Computed values

According to DFT-r2SCAN, CaInPtSn (space group Cmc2₁, orthorhombic) has an unsigned quadrupole coupling constant (QCC) of In of 165 MHz, a highest In NQR frequency of 27.4 MHz, a V_zz(Sn) of 10.3 ×10²¹ V/m² and an asymmetry parameter η of the Sn EFG tensor of 0.16.
According to DFT-r2SCAN, the 119Sn Mössbauer spectrum of Au₂Cu₂Sn (space group P4/mbm, tetragonal) has a δ_IS (Sn, rel. to CaSnO₃ or SnO₂) of 2.28 mm/s, an electric quadrupole splitting at the tin nucleus of -1.05 mm/s, a V_zz(Sn) of 12.7 ×10²¹ V/m² and an asymmetry parameter η of the Sn EFG tensor of 0.00.
According to r2SCAN+rVV10, C₁₀H₇N₃S₂ (space group P2₁/m, monoclinic) has a computed electronic band gap of 2.5 eV.
At the r2SCAN+U+rVV10 level, Cl₆Cs₂CuHg (space group I4/mmm, tetragonal) shows a computed minimum direct band gap of 1.21 eV and a computed E_g^SOC of 1.15 eV.
According to DFT-r2SCAN, Ga₂RhTi₃ (space group P4/mmm, tetragonal) has a net magnetic moment μ of 0.0 μB per atom.
At the DFT-r2SCAN level, Ga₃Rh₄Sn (space group I4/mmm, tetragonal) shows a ΔH_f of -0.6 eV atom⁻¹.
According to DFT-r2SCAN, ScTi₅ (space group P6̄2m, hexagonal) has an interband imaginary permittivity ε″ at 0.5 eV of 47, an interband imaginary permittivity ε″ at 0.75 eV of 53, an interband imaginary permittivity ε″ at 1 eV of 36, an interband imaginary permittivity ε″ at 1.25 eV of 30, an interband imaginary permittivity ε″ at 1.5 eV of 28 and an interband imaginary permittivity ε″ at 2 eV of 28.
At the DFT-r2SCAN level, As₂Sc₆SiTe₃ (space group C2/m, monoclinic) shows a Fermi-level DOS projected onto Sc 3d orbitals (per eV per Sc atom) of 0.68, a Fermi-level DOS projected onto Si 3p orbitals (per eV per Si atom) of 0.071, a Fermi-level DOS projected onto As 4s orbitals (per eV per As atom) of 0.003, a Fermi-level DOS projected onto As 4p orbitals (per eV per As atom) of 0.048, a Fermi-level DOS projected onto Te 5s orbitals (per eV per Te atom) of 0.002 and a Fermi-level DOS projected onto Te 5p orbitals (per eV per Te atom) of 0.070.